DFT results

At the r2SCAN level, the (11-20) surface of In2Ga3PSb4 [R3m] (8.7 Å film) shows a mean NN distance of 2.608 Å, a geometric slab thickness excluding atomic radii of 7.787 Å and a closest atom–atom distance of 2.318 Å.

At the PBEsol level, the (100) face of AgIn₂Sn₂ [I4mm] (d_slab = 13.0 Å) shows a mean NN distance of 2.983 Å, a geometric slab thickness excluding atomic radii of 11.77 Å and a closest atom–atom distance of 2.797 Å.

According to r2SCAN, the (100) surface of ZrNbGa [P4/nmm] (9.6 Å film) has a mean NN distance of 2.743 Å, a geometric slab thickness excluding atomic radii of 7.676 Å and a closest atom–atom distance of 2.692 Å.

At the r2SCAN level, the (110) face of Sr₃Al₂Ge₄ [C2/m] (d_slab = 7.9 Å) shows a mean NN distance of 2.725 Å, a geometric slab thickness excluding atomic radii of 7.007 Å and a closest atom–atom distance of 2.473 Å.

At the HSE06 level, the (100) surface of Cs2AuBr7 [I4/mmm] (11.9 Å film) shows a mean NN distance of 2.761 Å, a geometric slab thickness excluding atomic radii of 11.69 Å and a closest atom–atom distance of 2.445 Å.

According to r2SCAN, the (100) face of Sc₅SiSe₄ [I4/m] (d_slab = 12.8 Å) has a mean NN distance of 2.631 Å, a geometric slab thickness excluding atomic radii of 12.43 Å and a closest atom–atom distance of 2.549 Å.

At the r2SCAN level, the (101) face of MgTaN₂ [I4₁/amd] (d_slab = 7.7 Å) shows a mean NN distance of 2.055 Å, a geometric slab thickness excluding atomic radii of 6.961 Å and a closest atom–atom distance of 1.894 Å.

At the PBEsol level, a film, in (100) orientation, of Y₂RhNiAl (roughly 8 angstroms thick, using the ordered phase's crystallographic axes, outermost aluminum atoms replaced by gallium) shows a mean NN distance of 2.575 Å, a thickness d from the bottommost to the topmost atom of 6.252 Å and a distance from a substituent to the closest unsubstituted atom of the slab of 2.431 Å.

According to HSE06, the (111) surface of Rb2ReI6 [Fm-3m] (19.4 Å film) (remark: not the ground state) has a mean NN distance of 3.006 Å, a geometric slab thickness excluding atomic radii of 16.53 Å and a closest atom–atom distance of 2.719 Å.

According to PBEsol, the (110) face of Ti₂FeIr [Fm3̄m] (d_slab = 6.4 Å) has a mean NN distance of 2.538 Å, a geometric slab thickness excluding atomic radii of 4.341 Å and a closest atom–atom distance of 2.428 Å.

According to r2SCAN, the (010) face of YScGe₂ [Pmc2₁] (d_slab = 11.1 Å) has a mean NN distance of 2.718 Å, a geometric slab thickness excluding atomic radii of 9.899 Å and a closest atom–atom distance of 2.554 Å.

At the r²SCAN+D3(BJ) level, an atomically thin sheet of ThSe₂Cl₂ [C2/m] (number of layers: 1) shows a mean NN distance of 2.617 Å, a thickness d from the bottommost to the topmost atom of 4.473 Å, an a of 6.974 Å and a lattice parameter b of 13.31 Å.